At the BEEF-vdW level, a Si(Ge) center (site 1 of 3) in CuGe4Ir3Sr2 (C222) (1 out of 12) shows a ΔE_sub of -0.45 eV.

According to r2SCAN+rVV10, the Pb3SeSn2Te4 (100) surface (I4/mmm) (8.9 Å thick) has an electron affinity (EA) of 3.95 eV.

At the HSE06+D3 level, a 2D slab of tin disulfide (R-3m) (3L) shows a cleaving energy of 0.22 J m⁻².

At the r2SCAN meta-GGA level, a W(Mg) center in LiNbO3-type magnesium titanate (R3c) (1 out of 8) shows a net magnetic moment of the simulation cell (spin only) of 2 Bohr magnetons.

According to v2-sregTM, the (11-20) surface of Ta3WC3 (R3m) (7.7 Å film) has a DOS near EF (about ±0.2 eV) of 0.562 states/eV per atom.

According to HSE06 hybrid DFT, a neutral N(i) center in Hf3N8TiZr4 (Cm) (48-atom supercell, elemental reference states) (remark: doubtful: it includes the strain energy of another functional's geometry) has a defect formation enthalpy ΔHf of 2.62 eV.

At the r2SCAN meta-GGA level, the Ba3I2Si (010) surface (Fddd) (10.4 Å thick) shows an ionization potential of 2.58 eV.

According to HSE06 hybrid DFT, a neutral Sc(Pd) center (4-fold site) in Ge3HfPd3Sc2 (Amm2) (36-atom supercell, elemental reference states) (remark: doubtful: it includes the strain energy of another functional's geometry) has a defect formation enthalpy ΔHf of 0.90 eV.